Task: estimate the DFT-r2SCAN result for Ni2TiGe (P63/mmc, #194).
Answer: absorption of a small sphere in water (400 to 700 nm) 8.5 μm²/μm³ and absorption of a small sphere in water (700 to 1350 nm) 4.3 μm²/μm³

Q: What does DFT-r2SCAN give for Hf4N3S (P63/mmc)?
A: The absorption of a small sphere in water (400 to 700 nm) is 20 μm²/μm³ and the absorption of a small sphere in water (700 to 1350 nm) is 3.4 μm²/μm³.

Task: estimate the DFT-r2SCAN result for TaNb2Mo3 (P4/mmm, #123).
Answer: absorption of a small sphere in water (400 to 700 nm) 12 μm²/μm³ and absorption of a small sphere in water (700 to 1350 nm) 3.9 μm²/μm³

Task: estimate the DFT-r2SCAN result for Y2Zn17 (R-3m, #166).
Answer: absorption of a small sphere in water (400 to 700 nm) 8.7 μm²/μm³ and absorption of a small sphere in water (700 to 1350 nm) 4.4 μm²/μm³